Calculated properties

[PET-OMAD-S (machine-learned potential)] SiGe [I-4m2], -2.4% biaxial strain in the (001) plane: energy relative to the unstrained structure = 10.16 meV per atom, mean in-plane stress σ∥ (positive = tensile) = -3.307 GPa